First-principles data

| crystal | symmetry | case | functional | defect formation energy [eV] |
|---|---|---|---|---|
| PdY2Zn | Amm2, no. 38 | neutral Zn monovacancy (VZn), in the zinc-rich limit | r2SCAN | 1.13 |
| tetragonal Na3S4Sb | P-421c, no. 114 | neutral S monovacancy (VS), in the sulfur-rich limit | r2SCAN+rVV10 | 0.80 |
| GeSY2 | R-3m, no. 166 | neutral S monovacancy (VS), in the sulfur-rich limit | r2SCAN | 5.16 |
| Cu2CdSiTeSe3 | Cm | neutral Te vacancy, Te-rich | r2SCAN | 2.14 |
| BeCd3S4 | I-42m, no. 121 | neutral S monovacancy (VS), in the sulfur-rich limit | r2SCAN | 2.63 |
| Ruddlesden-Popper Ba2SnO4 | I4/mmm | neutral O vacancy, O-rich | r2SCAN | 4.78 |
| cubic Laves phase Pd2Sr | Fd-3m, no. 227 | neutral Pd monovacancy (VPd), in the palladium-rich limit | r2SCAN | 1.83 |
| As2Ba2Cd | Cmc21, no. 36 | neutral Cd monovacancy (VCd), in the cadmium-rich limit | r2SCAN | 2.12 |
| PaOs | Pm-3m | neutral Os vacancy, Os-rich | r2SCAN | 0.29 |
| Cs2Te2Zn | Ibam, no. 72 | neutral Zn monovacancy (VZn), in the zinc-rich limit | r2SCAN | 2.55 |
| SrPb3S4 | R-3m | neutral S vacancy, S-rich | HSE06+D3 | 2.65 |
| Bi2O21S6 | P-1, no. 2 | neutral O monovacancy (VO), in the oxygen-rich limit | r2SCAN | 1.89 |
| La2AlS | Cmcm | neutral Al vacancy, Al-rich | r2SCAN | 1.47 |
| Hf2ZnN | P63/mmc | neutral N vacancy, N-rich | r2SCAN | 4.66 |
| Cu3SbSe4 | Pmn21, no. 31 | neutral Cu monovacancy (VCu), in the copper-rich limit | r2SCAN | 0.36 |
| Ag2GeMgO4 | I-4, no. 82 | neutral O monovacancy (VO), in the oxygen-rich limit | HSE06 | 3.19 |
| wakefieldite (O4VY) | - | neutral vanadium monovacancy (v_{V}), in the vanadium-rich limit | r2SCAN | 13.72 |
| GaO | Imm2, no. 44 | neutral Ga monovacancy (VGa), in the gallium-rich limit | r2SCAN | 5.18 |
| Cu2SiTe3 | Cc | neutral Cu vacancy, Cu-rich | r2SCAN | -0.06 |
| TiSnO4 | Cmmm | neutral Sn vacancy, Sn-rich | r2SCAN | 10.28 |
| B2 PdSc | - | neutral Sc monovacancy (VSc), in the scandium-rich limit | r2SCAN | 2.17 |
| olivine-type Cl4Na2Zn | - | neutral Zn monovacancy (VZn), in the zinc-rich limit | r2SCAN+rVV10 | 5.23 |
| La2Ir2O7 | Fd-3m | neutral O vacancy, O-rich | r2SCAN | 4.07 |
| Ge2NdNi | Cmcm, no. 63 | neutral Ni monovacancy (VNi), in the nickel-rich limit | r2SCAN | 1.26 |
| MgCdSe2 | P-4m2 | neutral Se vacancy, Se-rich | r2SCAN+rVV10 | 3.44 |
| gamma-Nb4N3 | I4/mmm | neutral N vacancy, N-rich | r2SCAN | 2.47 |
| NiO3Si | C2/c, no. 15 | neutral Ni monovacancy (VNi), in the nickel-rich limit | r2SCAN+U | 4.85 |
| Zr2CuGe2 | C2/m | neutral Zr vacancy, Zr-rich | r2SCAN | 3.03 |
| GdO2Sc | R-3m, no. 166 | neutral O monovacancy (VO), in the oxygen-rich limit | r2SCAN | 6.96 |
| AlN2Ti3 | P63/mmc, no. 194 | neutral Al monovacancy (VAl), in the aluminum-rich limit | r2SCAN | 3.49 |
| AgNd2Se | Cmcm, no. 63 | neutral Ag monovacancy (VAg), in the silver-rich limit | r2SCAN+rVV10 | 1.21 |
| N4TiV3 | Pm-3m, no. 221 | neutral N monovacancy (v_{N}), in the nitrogen-rich limit | r2SCAN | 2.00 |